Computed values

orthorhombic NaYCrO$_4$ [Pbcm, no. 57] by r2SCAN -> largest spin moment on one atom 2.090 μB
monoclinic KFeSn$_3$O$_8$ [Cm, no. 8] by r2SCAN -> largest spin moment on one atom 4.140 μB
orthorhombic In$_2$Cr$_4$O$_9$ [Pbam, no. 55] by r2SCAN -> largest spin moment on one atom 2.850 μB
monoclinic CoZn$_5$O$_6$ [Cm, no. 8] by r2SCAN (remark: not the ground state) -> largest spin moment on one atom 2.432 μB